Calculated properties

* pristine Cu(111), full inhibitor layer of benzenethiol (bound by PhSH → C6H5S* + ½ H2), lateral cell area 1.48 nm², 5.4 molecules per square nanometre: r2SCAN+rVV10 (remark: the full layer is bonded otherwise than a lone molecule) mean length of the S-Cu bonds to the surface 2.31 Å, mean Bader charge of a molecule's largest adsorbed fragment -0.42 e, change in the cell's dipole moment from the uninhibited surface (positive if its positive end points outward) 1.34 e Å